{"compound": "Nb1 Se7 Te1 W3", "space_group": "P3m1, trigonal", "method": "SCAN", "remark": "doubtful: it includes the strain energy of another functional's geometry", "formation energy [eV per atom]": -0.5}
{"compound": "Mn1 O6 Sr1 W1", "space_group": "P312, trigonal", "method": "vdW-DF-C09", "remark": "doubtful: it includes the strain energy of another functional's geometry", "formation energy [eV per atom]": -2.6}
{"compound": "In3 Ti2", "space_group": "P4/m, tetragonal", "method": "MACE-MPA-0 (machine-learned potential)", "formation energy [eV per atom]": -0.1}
{"compound": "Ba2Si3O8 (dibarium trisilicate)", "space_group": "C2/m, monoclinic", "method": "LDA", "remark": "doubtful: it includes the strain energy of another functional's geometry", "formation energy [eV per atom]": -3.1, "measured": "Ba2Si3O8 (P21/c): formation enthalpy = -965.4 kcal/mol (298 K)"}
{"compound": "Ag1 Mn2", "space_group": "I4/mmm, tetragonal", "method": "PBEsol", "remark": "not the ground state", "formation energy [eV per atom]": 0.4}
{"compound": "B4 Co1 Fe4 Mn3", "space_group": "Amm2, orthorhombic", "method": "PBEsol", "formation energy [eV per atom]": -0.4}
{"compound": "Co3 Fe12 Ni1", "space_group": "Pm-3m, cubic", "method": "AM05", "remark": "doubtful: it includes the strain energy of another functional's geometry", "formation energy [eV per atom]": 0.0}
{"compound": "CsNaPo", "space_group": "P4/nmm", "method": "vdW-DF-cx", "formation energy [eV per atom]": -1.0}